DFT results

HSE06 on r2SCAN geometries gives a Zn atom (bonded to 4 O; 3.48 Å from the defect) (the lower in coupling of 2 such) at an O vacancy (charge 0; the missing O was bonded to 2 In and 1 Zn; nearest metals Zn at 1.7 Å, In at 1.9 Å, In at 2.1 Å, In at 3.3 Å and Zn at 3.5 Å) in a-InGaZnO (In:Ga:Zn = 2:1:3) (remark: such values missed their lab check; a learned potential made the glass; it may ionize in a larger cell) a QCC C_Q for Zn-67 of -15.2 MHz. DFT-r2SCAN predicts that a Zn atom (bonded to 4 O at 2.00 to 2.11 Å) in amorphous indium-zinc oxide (1:3 In:Zn) (pristine, quenched model 4) (remark: such values missed their lab check; a learned potential made the glass) has a QCC C_Q for Zn-67 of -17.7 MHz and an electric field gradient asymmetry parameter of 0.49.